First-principles data

[MoOCl2(OH)3]2− in water (spin doublet, distorted octahedral coordination) was studied in ωB97M-V/SMD//B3LYP-D4 with no outer waters, where its Wiberg bond order from Mo to Cl equals 0.39, its Wiberg bond order from Mo to oxo equals 1.74, its lowest Wiberg bond order from Mo to hydroxide equals 0.59 and its highest Wiberg bond order from Mo to hydroxide equals 0.68.